Simulation summary

At the r2SCAN meta-GGA level, B2 CuSc in Pm-3m shows a r2SCAN square-wire resistivity ρ (w = 8 nm, T = 300 K) of 30.2 μΩ cm. According to r2SCAN meta-GGA, B$_{6}$BeHo$_{2}$Ni$_{2}$ in Cmmm has a r2SCAN square-wire resistivity ρ (w = 8 nm, T = 300 K) of 48.3 μΩ cm. According to r2SCAN meta-GGA, InSn in Pmmm has a r2SCAN square-wire resistivity ρ (w = 8 nm, T = 300 K) of 18.8 μΩ cm. At the r2SCAN meta-GGA level, GeMgZn in F-43m shows a r2SCAN square-wire resistivity ρ (w = 8 nm, T = 300 K) of 46.3 μΩ cm.